DFT results

compound; symmetry; system; method; remark; result
OH-terminated α-Al₂O₃(0001) with 15.3 bridging OH nm⁻²; -; "band of the wag of CH2 bonded to C and Si (mixed with the rock of CH3 bonded to C; twist of CH2 bonded to C and Si; 2 modes per cell) at the reacting site after the step O-H* + Si(nPr)Cl3 → O-Si(nPr)Cl2* + HCl, 1.4 nm² supercell"; rev-vdW-DF2; "such values missed their lab check in r2SCAN+rVV10; the product may have lower forms"; intensity-weighted average harmonic wavenumber 1181 cm⁻¹
amorphous InGaZnO4 (cooled at 270 K/ps); -; "O atom (bonded to 2 In and 2 Zn; 3.87 Å from the defect) at two interstitial H from a split H2 (charge 0; as one H on metal and a hydroxyl; the metals nearest to either H are Zn at 1.7 Å, In at 2.1 Å, Zn at 2.5 Å, Zn at 2.5 Å and In at 2.7 Å)"; LAK on r²SCAN geometries; "such values missed their lab check; a learned potential made the glass"; ¹⁷O quadrupolar coupling constant C_Q 3.22 MHz
the gas-phase protolysis Al(CH3)2Cl + CH3C(O)OH → Al(CH3C(O)O)(CH3)2 + HCl; -; -; ωB97X-D3(BJ); -; "distance between the newly bonded Al and O atoms in the first product 1.92 Å; Mayer bond order (MBO) of the newly formed Al–O bond in the first product 1.21; first product's Hirshfeld charge on aluminum 0.55 e; length of the new hydrogen–chlorine bond in the second reaction product 1.28 Å; Mayer's bond order for the new hydrogen-chlorine bond in the second-listed product 0.99"
AlIr; Pm3̄m; Au diffusion by exchange with a vacancy, substitutional on the Ir site, paired with V_Ir; RPBE on r²SCAN geometries; "not checked against measurements; an upper bound; activation energies built on it missed their lab check"; "3D migration barrier 4.11 eV; E_saddle,max (solute hops) − E_min (solute–vacancy pair) 2.15 eV"
3C-SiC; F-43m; Mn on Si's site, net spin 2 μB at charge +1 and 3 μB at charge 0; HISS; such values missed their lab check; "vertical emission energy for radiative electron capture at charge state +1 1.17 eV; vertical photoionization energy for electron emission from charge state 0 1.84 eV; vertical PL energy, valence band hole captured by the defect at q = 0 0.91 eV; vertical photoionisation energy for hole release from charge state +1 1.58 eV"
Al(N(CH₃)₃)* → Al* + N(CH₃)₃* on Al-terminated Ni₂Al₃(101̄1); -; -; r²SCAN+rVV10//rev-vdW-DF2; the same calculation in rev-vdW-DF2 missed its lab check; forward activation barrier from the adsorbed reactant 0.83 eV
beta-N₄Si₃; P6₃/m; (Oᵢ + O_N) complex, N site, CN = 3 (Si), d_avg = 1.73 Å, M = 1 μB (q = 0), 0 μB (q = -1); hybrid DFT (HSE06); "from an extrapolated curve; such barriers missed their lab check, and real ones can be far lower"; "Eb (Marcus), electron capture, q = 0 1.59 eV; classical hole capture barrier at charge -1 from the configuration coordinate diagram 0.01 eV; non-radiative hole-capture barrier by Marcus theory, starting from charge state -1 0.00 eV"
transition state of the gas-phase ligand metathesis of ReCl₅ with BH₃ yielding ReHCl₄ and BH₂Cl; -; triplet channel, reaction step 1 of 2; ωB97X-V; -; "modulus of the imaginary frequency ω‡ 104 cm⁻¹; sum of Hirshfeld charges on the atoms of the first reactant 0.14 e; excess of spin-up over spin-down electrons on the first reactant's atoms 2.00"
protonolysis reaction ReCl₅(g) + N₂H₄(g) → Re(NH₂NH)Cl₄(g) + HCl(g); -; -; ωB97X-D3(BJ); -; "S(products) − S(reactants) at 298 K and 1 bar -4.7 J/(mol K); ΔZPE_rxn -10.8 kJ mol⁻¹"
monoclinic HfO2; P21/c; In on Hf's site next to interstitial Cu, charge -1, spin 1/2, about C1 symmetry, nucleus: Hf with 7 O at 2.08 to 2.30 Å and 1 Cu at 2.58 Å, 2.58 Å from the atom with the most spin; hybrid DFT (HSE06); "hardly checked against measurements for such a metal; this charge is never the stable one; the orbital term is left out, and may be large; the isotropic part lacks core polarization"; "smallest-magnitude principal value of the ¹⁷⁷Hf hyperfine tensor 21.9 MHz; principal component of A(¹⁷⁷Hf) with the second-largest magnitude 25.6 MHz; largest-magnitude principal value of the ¹⁷⁷Hf hyperfine tensor 49.8 MHz"
c-AsB; -; (Hᵢ + As_B) complex, charge +1, C3v symmetry, local vibrational mode: the highest of 2, mainly a stretch of As-H; DFT (r2SCAN); the cell may be too small; "deuterium isotopic shift Δν in the harmonic approximation (D substituted for the defect H) -596.4 cm⁻¹; harmonic H/D frequency ratio with the defect's H replaced by D 1.407"
a bilayer of ZrSSe (S-Zr-Se from the bottom) on ZrSSe (Se-Zr-S from the bottom) with its upper layer shifted 5/6 of the cell's long diagonal from AcB BaC stacking; -; sites lettered from the bottom, anions in capitals, AcB CbA is at 1/3; r²SCAN+rVV10; not checked against measurements; "relative stacking energy, referenced to AcB CbA 26.11 meV per unit cell; interlayer gap Δz between the interfacial atomic planes 3.324 Å"
rutile O₂Ti; P4₂/mnm; Pd_Ti, overall spin moment 2 μB when the defect charge is +2, 1 μB when it is +1; HISS; "the same atoms are lower as another defect; depends on the cell's size; from an extrapolated curve; such barriers missed their lab check, and real ones can be far lower"; Eb (Marcus), electron capture, q = +2 0.95 eV
H₃PO₄-mediated Si–O bond scission in the SiO₂ model cluster Si(OSiH₃)(OH)₂-OSiH₃ in water; -; with 2 extra explicit water molecules and 1 M etchant, via an associative route; ωB97M-V/SMD//B3LYP-D4; this method missed its lab check; "electronic energy of the reactant complex relative to the isolated reactants -42.8 kJ mol⁻¹; Eel(TS1, Si-O formation) − Eel(separated reactants) -21.8 kJ mol⁻¹; electronic energy of intermediate 1 (adduct) referenced to the infinitely separated reactants -25.3 kJ mol⁻¹; Eel(TS2, H transfer) − Eel(separated reactants) 1.1 kJ mol⁻¹; electronic energy of the adduct intermediate IM2 with respect to the separated reactants -7.9 kJ mol⁻¹; TS3 electronic energy (Si-O bond breaks, vs. free reactants) -2.4 kJ mol⁻¹"
pristine (111) facet of Al; -; ordered monolayer of the alcohol C8H18O (R-OH → RO* + ½ H2, R = octyl), 4.84 × 10¹⁴ molecules/cm², 1 per cell; rev-vdW-DF2; not checked against measurements; work function of the bare surface 4.30 eV
hexagonal La₂O₃; -; Zr_La, charge 0, spin 1/2, about Cs symmetry, nucleus: Zr with 5 O at 2.06 to 2.17 Å, part of the defect and with the most spin; hybrid DFT (HSE06); this charge is never the stable one; "net unpaired spin inside the atomic Voronoi polyhedron 0.318 electrons; PAW-sphere s spin population of the atom 0.029 electrons; spin-up minus spin-down p occupation in the atom's PAW sphere 0.002 electrons; d-projected spin magnetization within the atom's PAW sphere 0.175 electrons; f-projected spin magnetization within the atom's PAW sphere 0.001 electrons"